formula  symmetry  case  method  remark  result
Rh4FeZrMg2  P4/mmm, tetragonal  indium substitutional on magnesium (In_Mg) (site 2 of 2), 1 out of 8  optB88-vdW  doubtful: it includes the strain energy of another functional's geometry  substitution energy 0.2 eV
Al3Ga3P5Sb  Cm, monoclinic  neutral missing phosphorus atom (v_P) (site 2 of 5), periodic cell with 36 atoms  GGA-PBEsol  -  calculated gap between filled and empty levels 0.000 eV
Co2ErSi2  I4/mmm, tetragonal  aluminum substitutional on silicon (Al_Si), doped with 25% aluminum  HSE06  -  density of states within about 0.4 eV of the Fermi level 0.257 states/eV per atom; spin polarisation near the Fermi level -0.73 %; net spin moment of the cell 6.038 μB; largest spin moment on one atom 3.029 μB
GaNi2Sc3 (110) surface  P4/mmm, tetragonal  film thickness 9.0 Å  r²SCAN  -  density of states within about 0.2 eV of the Fermi level 0.704 states/eV per atom
RhIr  Pmmn, orthorhombic  -  r2SCAN+SOC  -  volume 14 Å³/atom
SrIrZn2  R3m  Ba substituting for Sr, 1 in 8  vdW-DF-C09  doubtful: it includes the strain energy of another functional's geometry  substitution energy 0.1 eV
ScAgGa  Immm  -  GGA-PBEsol  -  lowest optical phonon at the zone centre (negative if imaginary) 20.65 cm⁻¹
Al3Ag5  Cm, monoclinic  -  GGA-PBEsol  -  density of states within about 0.4 eV of the Fermi level 0.247 states/eV per atom
CaScCuSe3  Cmcm  Pt substituting for Cu, 1 in 6  HSE06  -  calculated widest gap near the Fermi level 1.409 eV; calculated gap between filled and empty levels 0.000 eV
CuAl2-type NiTa2  I4/mcm, tetragonal  sodium substitutional on tantalum (Na_Ta), 1 out of 16  HSEsol  -  density of states within about 0.4 eV of the Fermi level 0.656 states/eV per atom
CuPd3Fe  Cmcm, orthorhombic  -  MS-B86bl  doubtful: it includes the strain energy of another functional's geometry  formation energy -0.2 eV/atom
BaPt2Au3  P6/mmm  -  r²SCAN  -  volume 21 Å³/atom
Pd4PtSe8  R-3m, rhombohedral  molybdenum substitutional on palladium (Mo_Pd) (site 1 of 2), doped with 6.25% molybdenum  r²SCAN  doubtful: the result may have an error that comes from the set-up or the analysis  mean distance from the doped site to its 6 nearest neighbours 2.578 Å
AlBiO3 (001) surface  Pcca, orthorhombic  film thickness 19.6 Å  SOGGA  doubtful: it includes the strain energy of another functional's geometry  surface energy 1.6 J/m2
tin arsenide  I4mm, tetragonal  neutral antisite arsenic on the tin sublattice (As_Sn), 32-atom simulation cell, Sn-rich chemical potentials  r²SCAN  -  formation energy 0.7 eV
BaP2O4H4  Ccce, orthorhombic  neutral missing hydrogen atom (v_H), periodic cell with 44 atoms  r2SCAN+D3(BJ)  -  calculated widest gap near the Fermi level 2.078 eV; calculated gap between filled and empty levels 2.078 eV
AuIrTi4 (110) surface  P4/mmm, tetragonal  film thickness 8.6 Å  PET-MAD-S 1.6 (machine-learned potential)  -  surface energy 2.1 J/m2
La6Te3SeS2  C2/m  -  GGA-PBEsol  without LO-TO splitting  highest zone-center phonon frequency 268 cm-1
ordered Pt3Ge1.5Si0.5 (010) surface  Amm2, orthorhombic  film thickness 7.0 Å  r²SCAN  -  density of states within about 0.2 eV of the Fermi level 0.466 states/eV per atom
GaAl5As6  P2  neutral Al vacancy (site 3 of 3), 24-atom cell, from the pure elements  r²SCAN  -  formation energy 4.3 eV
Ir2LaSrGe4  Amm2, orthorhombic  -  GGA-PBEsol  -  formation energy -0.7 eV/atom
KAuCdSe2  P-1  Sr substituting for K, 1 in 6  r²SCAN  -  calculated widest gap near the Fermi level 1.603 eV; calculated gap between filled and empty levels 0.000 eV
AuLaS2  Pc, monoclinic  arsenic substitutional on sulfur (As_S) (next to 2 Au), 1 out of 16  HSE06  -  calculated widest gap near the Fermi level 1.441 eV; calculated gap between filled and empty levels 1.441 eV; net spin moment of the cell 1 μB
ordered Cd0.6Zn0.4S0.6Se0.4 (100) surface  Imm2, orthorhombic  film thickness 4.0 Å  GGA-PBEsol  -  ionization energy 5.7 eV
ZrPbSc2O6  Pmn2_1, orthorhombic  neutral missing lead atom (v_Pb), 40-atom cell, chemical potentials of the pure elements  BEEF-vdW  doubtful: it includes the strain energy of another functional's geometry  formation energy 2.9 eV
Ni4MnSi5Ge  Cm, monoclinic  -  GGA-PBEsol  -  density of states within about 0.4 eV of the Fermi level 0.412 states/eV per atom; spin polarisation near the Fermi level -17.78 %; largest spin moment on one atom 3.469 μB; energy of mixing from MnNi4Ge6 and MnNi4Si6 in the I-42m structure 5.112 meV/atom
LiNbIrAl  F-43m  neutral Li-on-Ir antisite, 32-atom cell, from the pure elements  optB88-vdW  doubtful: it includes the strain energy of another functional's geometry  formation energy 4.9 eV
Al5Mo  P6_322, hexagonal  lithium substitutional on aluminum (Li_Al) (site 2 of 3), doped with 2.5% lithium  r²SCAN  -  lattice constant a 4.873 Å; lattice constant c 8.827 Å; mean distance from the doped site to its 12 nearest neighbours 2.763 Å; change in volume per atom -0.040 %
body-centered cubic vanadium  -  cobalt substitutional (Co_V), 1 out of 32  GGA-PBEsol  -  density of states within about 0.4 eV of the Fermi level 1.513 states/eV per atom
Ni3Co4 (0001) surface  P6_3/m, hexagonal  film thickness 9.9 Å  HSEsol  -  calculated band gap 0.0 eV
PbSnGe6Se6Te2  Pm, monoclinic  -  MACE-MPA-0 (machine-learned potential)  -  elastic Debye temperature 157.1 K
CaAl2Se4  I422  (100) surface, 7.4 Å film  WC  -  ionization energy 6.2 eV